DFT results

InS (P6_3/mmc) | MS2 (remark: doubtful) | average Fermi velocity 7.285 10⁵ m/s
beta1-Ni3Si | rSCAN | average Fermi velocity 1.702 10⁵ m/s